Computed values

Tl2MnCr2Se6 [C2/m] was studied in DFT (r2SCAN), where its magnetization M equals 0.82 μB per atom.
Within DFT (r2SCAN), orthorhombic AuRh2Y6 [#71] is found to have a magnetization M of 0.04 μB per atom.
Ni2CoTi3(PO4)6 [P1] was studied in r²SCAN+U, where its magnetization M equals 0.03 μB per atom.
Within DFT (r2SCAN), ZrFe4Cu [F-43m] is found to have a magnetization M of 1.49 μB per atom.
Within r²SCAN+U, CoMn7(PO4)12 [P1] is found to have a magnetization M of 0.00 μB per atom.
tetragonal Zn5ZrSc2 [#139] was studied in DFT (r2SCAN), where its magnetization M equals 0.07 μB per atom.
Fr2PaBr6 [Fm-3m] was studied in r²SCAN+rVV10, where its magnetization M equals 0.11 μB per atom.
Within DFT (r2SCAN), tetragonal AlTiHf2N [#123] is found to have a magnetization M of 0.00 μB per atom.
Within r²SCAN+rVV10, tetragonal Bi5SnCa8 [#82] is found to have a magnetization M of 0.00 μB per atom.
monoclinic MnZnNa4O6 [#5] was studied in r²SCAN+U, where its magnetization M equals 0.42 μB per atom.
C36 Zn2Hf [#194] was studied in DFT (r2SCAN), where its magnetization M equals 0.34 μB per atom.
trirutile-type Li2MoF6 [P42/mnm] was studied in r²SCAN+U, where its magnetization M equals 0.22 μB per atom.
Within r²SCAN+U, Ca2NiPtO6 [C2/m] is found to have a magnetization M of 0.00 μB per atom.
Within DFT (r2SCAN), trigonal AmLi2F6 [#162] is found to have a magnetization M of 0.56 μB per atom.
Within r²SCAN+U, monoclinic Pu2Rb5F12 [#12] is found to have a magnetization M of 0.47 μB per atom.
Within DFT (r2SCAN), tetragonal Al4IrNpSi2 [#123] is found to have a magnetization M of 0.00 μB per atom.
Within r²SCAN+U, CaU(PO4)2 [Pnma] is found to have a magnetization M of 0.17 μB per atom.
triclinic V2NiF12 [#2] was studied in r²SCAN+U+rVV10, where its magnetization M equals 0.13 μB per atom.
rhombohedral VK2CsCl6 [#146] was studied in r²SCAN+U+rVV10, where its magnetization M equals 0.20 μB per atom.
monoclinic Rh4Ni8Co [#12] was studied in DFT (r2SCAN), where its magnetization M equals 0.94 μB per atom.
Within DFT (r2SCAN), Sc2RhGa3 [P63/mmc] is found to have a magnetization M of 0.05 μB per atom.
Within DFT (r2SCAN), monoclinic Al3Cr4Ta2C3 [#15] is found to have a magnetization M of 0.00 μB per atom.
Within r²SCAN+U, trigonal NpBaCsBr6 [#163] is found to have a magnetization M of 0.44 μB per atom.
rhombohedral Rh3Mg2CaO8 [#160] was studied in DFT (r2SCAN), where its magnetization M equals 0.00 μB per atom.